Calculated properties

Ag4Sc3 (I4/mmm), (001) face, top layer Sc, then Ag, Ag, Sc and Ag
functional: r2SCAN
on-site magnetic moment μ of the outermost Sc atoms: 0.05 μB

L10 PtCo, (100) face, top layer half a plane of Co, then Pt
functional: r2SCAN
on-site magnetic moment μ of the outermost Co atoms: 2.20 μB
on-site magnetic moment μ of the outermost Pt atoms: 0.40 μB

orthorhombic cobalt diselenide, (010) face, top layer Se, then Co
functional: r2SCAN
on-site magnetic moment μ of the outermost Co atoms: 1.19 μB

Ti3NiS6 (R-3), (10-10) face, top layer Ti3NiS6, then Ti3NiS6
functional: r2SCAN
on-site magnetic moment μ of the outermost Ni atoms: 0.70 μB
on-site magnetic moment μ of the outermost Ti atoms: 0.10 μB

gadolinium copper oxide (Cmce), (111) face, top layer half a plane of O, then 2 Gd
functional: r2SCAN
on-site magnetic moment μ of the outermost Cu atoms: 0.48 μB

RuGd2B6 (Pbam), (041) face, top layer B, then 2 B
functional: r2SCAN
on-site magnetic moment μ of the outermost Gd atoms: 7.02 μB

FeCaPN (P4/nmm), (100) face, top layer FeCaPN, then FeCaPN
functional: r2SCAN
on-site magnetic moment μ of the outermost Fe atoms: 2.13 μB

Y2CoS2O14Te2 (P-1), (001) face, top layer Y, then O
functional: r²SCAN+U
on-site magnetic moment μ of the outermost Co atoms: 2.53 μB

β-Gd2B4O9, (010) face, top layer O, then Gd
functional: r2SCAN
on-site magnetic moment μ of the outermost Gd atoms: 6.81 μB

Ti5Se4 (I4/m), (100) surface, ending in Se over Ti
functional: r2SCAN
on-site magnetic moment μ of the outermost Ti atoms: 1.04 μB

BaNiS2O8 (C2/m), (110) face, top layer O, then S, O and 2 O
functional: r²SCAN+U
on-site magnetic moment μ of the outermost Ni atoms: 1.69 μB

cupric fluoborate (C2/m), (100) face, top layer F, then B, F and 2 F
functional: r²SCAN+rVV10
on-site magnetic moment μ of the outermost Cu atoms: 0.77 μB

IrNiCoTi (Pmmm), (111) face, top layer IrNiCoTi, then IrNiCoTi
functional: r2SCAN
on-site magnetic moment μ of the outermost Co atoms: 1.83 μB
on-site magnetic moment μ of the outermost Ti atoms: 0.34 μB

MoNaK2F6 (Fm-3m), (110) face, top layer 2 F, then K2NaMoF2
functional: r²SCAN+U
on-site magnetic moment μ of the outermost Mo atoms: 1.66 μB

Ba2CoWO6 (Fm-3m), (111) surface, ending in half a plane of Co over BaO3
functional: r²SCAN+U
on-site magnetic moment μ of the outermost Co atoms: 2.33 μB

V4AlS8 (F-43m), (100) face, top layer 4 S, then 2 V
functional: r2SCAN
on-site magnetic moment μ of the outermost V atoms: 0.80 μB

CH3CoNa3O7P2 (P21/m), (001) face, top layer 2 Na, then O
functional: r²SCAN+rVV10
on-site magnetic moment μ of the outermost Co atoms: 2.53 μB

AuTi (P4/mmm), (001) face, top layer half a plane of Au, then Ti
functional: r2SCAN
on-site magnetic moment μ of the outermost Ti atoms: 0.92 μB

VNbO4 (C2/m), (110) face, top layer O, then O and V
functional: r²SCAN+U
on-site magnetic moment μ of the outermost V atoms: 1.47 μB

WScO4 (Cmmm), (111) face, top layer 2 O, then ScW
functional: r²SCAN+U
on-site magnetic moment μ of the outermost W atoms: 0.34 μB

Mg3MnO8B2 (C2/m), (11-1) face, top layer O, then O and O
functional: r²SCAN+U
on-site magnetic moment μ of the outermost Mn atoms: 2.59 μB

cesium manganese triiodide (P63/mmc), (11-20) face, top layer half a plane of I, then CsMnI
functional: r²SCAN+U+rVV10
on-site magnetic moment μ of the outermost Mn atoms: 4.58 μB

double perovskite bismuth nickel manganese oxide (P21/c), (001) face, top layer BiO, then O
functional: r²SCAN+U
on-site magnetic moment μ of the outermost Ni atoms: 1.63 μB
on-site magnetic moment μ of the outermost Mn atoms: 2.64 μB

InPt4Gd (F-43m), (110) face, top layer half a plane of Pt, then GdPt2In
functional: r2SCAN
on-site magnetic moment μ of the outermost Gd atoms: 7.02 μB

manganese(II) chromate (Cmcm), (112) face, top layer O, then O
functional: r²SCAN+U
on-site magnetic moment μ of the outermost Cr atoms: 0.14 μB
on-site magnetic moment μ of the outermost Mn atoms: 3.97 μB

CrScY2S6 (P21/c), (10-1) face, top layer S, then S and S
functional: r2SCAN
on-site magnetic moment μ of the outermost Cr atoms: 2.65 μB

MoKCs2F6 (Fm-3m), (100) face, top layer half a plane of Cs, then F
functional: r²SCAN+U
on-site magnetic moment μ of the outermost Mo atoms: 1.72 μB

SnMnBiO6 (P42nm), (100) face, top layer O, then 2 O, BiMnSn, 2 O, O, O and 2 O
functional: r2SCAN
on-site magnetic moment μ of the outermost Mn atoms: 1.76 μB

IrCaO4 (P21), (001) face, top layer Ca, then 2 O
functional: r2SCAN
on-site magnetic moment μ of the outermost O atoms: 0.41 μB
on-site magnetic moment μ of the outermost Ir atoms: 0.78 μB

V2CaO4 (C2221), (110) face, top layer O, then 2 V
functional: r²SCAN+U
on-site magnetic moment μ of the outermost V atoms: 1.39 μB

MgCrPd6 (P4/mmm), (112) surface, ending in MgCrPd6 over MgCrPd6
functional: r2SCAN
on-site magnetic moment μ of the outermost Cr atoms: 3.62 μB

9R-barium manganese trioxide (R-3m), (10-11) face, top layer half a plane of BaO, then Ba
functional: r²SCAN+U
on-site magnetic moment μ of the outermost Mn atoms: 2.48 μB